Computed values

[r2SCAN+rVV10] RbAu2As [Cmcm]: formation energy per atom = -0.34 eV/atom
[r²SCAN] RbIn(CO3)2 [R-3]: formation energy per atom = -1.73 eV/atom
[r²SCAN] Mn3Pt12Si [P4/mmm]: formation energy per atom = -0.47 eV/atom
[r2SCAN+rVV10] Tm2YIn3Te6 [C2/m]: formation energy per atom = -1.12 eV/atom